Calculated properties

CoPt2Ni3 (space group Pmmm, No. 47), at p = 4 GPa / TM / density of states within about 0.2 eV of the Fermi level 1.137 states/eV per atom / spin polarisation near the Fermi level -61.90 % / largest spin moment on one atom 1.880 μB
La2In2Ge2O (space group I4/mmm), on the lattice of La2Y2Ge2O / mBEEF / density of states within about 0.2 eV of the Fermi level 0.475 states/eV per atom